Computed values

LaBiO4 in C2/c
functional: r²SCAN
electron effective mass: 0.42 m0

Cs2SnF6 in Fm-3m
functional: LDA
electron effective mass: 0.68 m0

NaUO3 in Pm-3m
functional: PBEsol
remark: doubtful: the gap is so narrow that the bands may be inverted
electron effective mass: 2.44 m0

gurimite (barium orthovanadate)
functional: r²SCAN
electron effective mass: 2.17 m0

Lu3CuO6 in P-1, +3% uniaxial strain along [010], other dimensions held
functional: r²SCAN
electron effective mass: 1.69 m0

γ-tellurium(IV) oxide
functional: rVV10
remark: doubtful: it relaxed to a cell whose proportions differ from the given one's by over 8%
electron effective mass: 0.64 m0

monoclinic MgIn2Se2Te2 in C2
functional: LDA
electron effective mass: 0.13 m0

monoclinic Na4K2I5Cl in C2/m, shear strain of +1.2% between the [010] and [001] directions
functional: r²SCAN
electron effective mass: 0.33 m0